DFT results

We ran LDA on MoSe4V [P-6m2] and found that its density of states within about 0.2 eV of the Fermi energy is 0.353 states/eV per atom, its spin polarization near the Fermi level is -26.16 % and its largest local spin magnetic moment μ_spin is 0.816 μ_B.